Computed values

r2SCAN meta-GGA predicts that As-doped Si(001) with −3.9% applied strain in H ambient (Δμ_H = −0.22 eV) has a surface free energy of 0.511 J m⁻², a potential for clearing of -1.03 eV, an avg. surface stress of 1.05 N/m, a separation from the nearest phase boundary of 0.12 eV and a segregation energy ΔE_seg of -0.905 eV.